DFT (r2SCAN) gives the (001) surface of CsInBr3 (P-1) (8.7 Å film) a mean nearest-neighbour (NN) spacing of 2.794 Å, a distance between the top and bottom atomic planes of the slab of 5.830 Å and a minimum atomic pair distance r_min of 2.599 Å.